First-principles data

At the DFT (r2SCAN) level, the vacancy–manganese complex (V(Ga)–Mn(Ga)) in wurtzite GaN (P6₃mc, #186) (N↑ − N↓ equivalent to 4 μB at q = +1 and 5 μB at q = 0) (remark: the spin is unsure; a lower electronic state was found; such values missed their lab check) shows an emission bandwidth at 0 K for electron capture by a center of charge +1 of 0.48 eV.
According to hybrid DFT (HSE06), a substitutional selenium impurity at the nitrogen site (Se(N)) in beta-Si₃N₄ (at the N site with 3 Si neighbors (average distance 1.73 Å), spin moment 1 μB in the 0 charge state and 0 μB in the -1 charge state) (remark: one charge is never the lowest (negative U); such values missed their lab check) has an emission bandwidth at 0 K for electron capture by a center of charge 0 of 0.64 eV and an emission FWHM at 0 K for hole capture in charge state -1 of 0.61 eV.
According to DFT (r2SCAN), C on Si's site next to interstitial H in 4H-SiC (P63mc) (on the quasi-cubic site of Si, net spin 1 μB at charge 0 and 0 μB at charge -1) (remark: such values missed their lab check) has an emission FWHM at 0 K for hole capture in charge state -1 of 0.37 eV.
At the DD-r²SCAN level, Au on Si's site next to interstitial H in diamond cubic Si (Fd-3m) (net spin 1 μB at charge -1 and 0 μB at charge -2) (remark: such values missed their lab check) shows an emission FWHM at 0 K for hole capture in charge state -2 of 0.10 eV.